Formula & System & Functional & Remark & Isotropic ¹¹⁵In HFCC [MHz] & A_min(¹¹⁵In) (hyperfine principal value of smallest magnitude) [MHz] & Intermediate-magnitude principal value of the ¹¹⁵In hyperfine tensor [MHz] & Principal hyperfine parameter A_ii of ¹¹⁵In (largest in magnitude) [MHz] \\
\hline
glassy InGaZnO4 & In atom (neighbours O at 2.10, 2.13, 2.15, 2.18, 2.29 and 2.31 Å; nearest metal Zn at 3.10 Å; 4.4 Å from the defect) at an O vacancy holding one H (charge 0; as H on metal; the missing O was bonded to 1 In, 1 Ga and 1 Zn; nearest metals Ga at 1.6 Å, In at 1.8 Å, Ga at 2.6 Å, Ga at 3.5 Å and Ga at 3.6 Å) & HSE06 on r²SCAN geometries & not checked against measurements; a learned potential made the glass; the structure isn't a minimum in HSE06; this method's Ga and In couplings were 30 to 70% too small in two measured radicals; the isotropic part lacks core polarization; this form is never the stable one in HSE06 & 60.4 & 59.0 & 59.4 & 62.9 \\